| Formula | Case | Method | Remark | Molecular adsorption energy (negative if bound) [eV] |
|---|---|---|---|---|
| amorphous SiO2 with 4.1 OH per nm² | SnCl4 adsorbed, 1.45 nm² cell | optB88-vdW//r²SCAN+rVV10 | not checked against measurements; one patch of a glass that a learned potential made; the slab has a lower form | -0.87 |